Computed values

At the r2SCAN+rVV10//rev-vdW-DF2 level, MoO₂F₂* dissociation to MoOF₂* + O* on CH₃/Mo(110) with 7.1 CH₃ species/nm² (A = 1.12 nm²) (remark: the same calculation in rev-vdW-DF2 missed its lab check on clean surfaces' barriers) shows an activation barrier from the adsorbed reactant of 0.92 eV and an energy of the transition state relative to the gas-phase reactant of -2.66 eV.
At the r2SCAN+rVV10//rev-vdW-DF2 level, N(CH₃)₂* → CH₃NCH₂* + H* on Al/Cu-terminated η2-CuAl(001) (axes b < c < a) (remark: the same calculation in rev-vdW-DF2 missed its lab check; the barrier may be too low, as DFT didn't follow the whole path) shows an activation barrier from the adsorbed reactant of 0.82 eV.
According to optB88-vdW//rev-vdW-DF2, the reaction Ir(MeCp)(chd)* → Ir(cyclo[CH2CHCHCHCHCH])(MeCp)* + H* on Ir(211) precovered with 7.7 O per nm² (1.82 nm² cell, chd: 1,3-cyclohexadiene) (remark: the same calculation in rev-vdW-DF2 missed its lab check on clean surfaces' barriers; an adsorbate's ring lies on the surface, and has nearly left its metal; an adsorbed state may be short-lived; the barrier may be far too high, as the path may not begin at the reactant's lowest pose) has an activation barrier from the adsorbed reactant of 1.35 eV.
According to rev-vdW-DF2, the splitting of surface-bound SiIOCH(CH₃)₂ into surface-bound SiOCH(CH₃)₂ and one iodine adatom on the silicon/titanium-terminated (131) face of C54 TiSi₂ (a-axis shortest, c-axis longest) (remark: this method missed its lab check) has an activation barrier from the adsorbed reactant of 0.02 eV.
According to r2SCAN+rVV10//rev-vdW-DF2, the bond-breaking step that turns adsorbed C₂H₄ into adsorbed CH₂CH plus hydrogen adatom on Si/Ti-terminated Ti₅Si₃(0001) (remark: the same calculation in rev-vdW-DF2 missed its lab check; run without spin, with rev-vdW-DF2's change with spin added; the program warned about an electronic state) has an activation barrier from the adsorbed reactant of 0.79 eV and an energy of the transition state relative to the gas-phase reactant of -1.33 eV.
According to RPBE//rev-vdW-DF2, the decomposition of surface-bound CHCHCHCCHCH to surface-bound CHCHCCHCCH and hydrogen adatom on Rh(100) has an activation barrier from the adsorbed reactant of 0.72 eV.
At the rev-vdW-DF2 level, CH₃F(ads) → CH₃(ads) + F(ads) on tetragonal MoSi₂(110) (Mo/Si termination) (remark: this method missed its lab check) shows an activation barrier from the adsorbed reactant of 0.89 eV and an energy of the transition state relative to the gas-phase reactant of 0.47 eV.
At the optB88-vdW//rev-vdW-DF2 level, the splitting of adsorbed SiH₃F into adsorbed SiH₃ and one fluorine adatom on the silicon-terminated (210) face of HfSi (axis lengths b < c < a) (remark: the same calculation in rev-vdW-DF2 missed its lab check) shows an activation barrier from the adsorbed reactant of 0.56 eV and an energy of the transition state relative to the gas-phase reactant of -0.78 eV.
At the rev-vdW-DF2 level, the bond-breaking step that turns adsorbed CH₂N into adsorbed HCN plus hydrogen adatom on Co/Si-terminated CoSi₂(110) (remark: this method missed its lab check) shows an activation barrier from the adsorbed reactant of 1.13 eV.
At the r2SCAN+rVV10//rev-vdW-DF2 level, the reaction Me-amd* → CH3NC(CH3)NCH2* + H* on Al-terminated Ni2Al3(10-11) (Me-amd: N,N'-dimethylacetamidinate) (remark: the same calculation in rev-vdW-DF2 missed its lab check) shows an activation barrier from the adsorbed reactant of 1.26 eV.
At the r2SCAN+rVV10//rev-vdW-DF2 level, the reaction SiH3CH3* → CH3* + SiH3* on Si-terminated MnP-type RhSi(011) (axes b < a < c) precovered with 10.1 F per nm² (1.58 nm² cell) (remark: the same calculation in rev-vdW-DF2 missed its lab check on clean surfaces' barriers; the surface itself rearranges; the layer rearranges into a lower form than its reference; the layer has a lower arrangement that the search missed; the saddle has no imaginary mode on a rigid slab; counts from the reactant's rearranged layer; the top may be too high, as its layer is in a higher form than the reactant's; may include a further rebuilding of the surface) shows an activation barrier from the adsorbed reactant of 1.73 eV.
According to r2SCAN+rVV10//rev-vdW-DF2, scission of surface-bound CH₂C(O)CHC(CH)O into surface-bound CH₂C(O)CHCO and CH on Pt(111) (remark: the same calculation in rev-vdW-DF2 missed its lab check) has an activation barrier from the adsorbed reactant of 0.81 eV.
At the rev-vdW-DF2 level, CoH(PF₃)₄* → Co(PF₃)₄* + H* on Co-precovered Co/Si-terminated CoSi(100) (20.5 Co/nm²) (A = 1.56 nm²) (remark: this method missed its lab check on clean surfaces' barriers; it may split as it lands) shows an activation barrier from the adsorbed reactant of 0.26 eV.
According to r2SCAN+rVV10//rev-vdW-DF2, the reaction Ru(Me-amd)2(CO)2* → Ru(Me-amd)2(CO)* + CO* on Ru(0001) (Me-amd: N,N'-dimethylacetamidinate) (remark: the same calculation in rev-vdW-DF2 missed its lab check; the barrier may be far too high, as the path may not begin at the reactant's lowest pose) has an activation barrier from the adsorbed reactant of 0.33 eV and an energy of the transition state relative to the gas-phase reactant of -5.19 eV.
At the optB88-vdW//rev-vdW-DF2 level, the reaction AlH(N(CH3)2)* → AlH* + N(CH3)2* on Al/Cu-terminated θ-CuAl2(101) (remark: the same calculation in rev-vdW-DF2 missed its lab check) shows an activation barrier from the adsorbed reactant of 0.95 eV.
According to RPBE//rev-vdW-DF2, the reaction SiH4* → SiH3* + H* on Si-terminated TaSi2(10-12) precovered with 17.7 Ta per nm² (1.53 nm² cell) (remark: an adsorbed state may be short-lived; it may split as it lands; the layer has a lower arrangement that the search missed) has an activation barrier from the adsorbed reactant of 0.13 eV.